Simulation summary

r2SCANh gives Sr₂NH (R3̄m, #166) a low-frequency dielectric constant of 17. r2SCAN+rVV10 gives TiGeTe₆ (C2/m, #12) a B0 of 25 GPa.